RPBE on rescaled rev-vdW-DF2 geometries predicts that migration of the N atom deeper into Rh at its (111) surface (10.6 nitrogen adatoms per square nanometer (6 per cell), all left on the surface but the most weakly bound, which moves from its best surface site to its best buried site no deeper than 2.15 Å) (remark: not checked against measurements; metastable, as a structure with two adatoms bonded lies lower; the saddle leads to a state with a displaced host atom) has an energy barrier for the entire pathway, neglecting zero-point vibrational energy of 1.07 eV.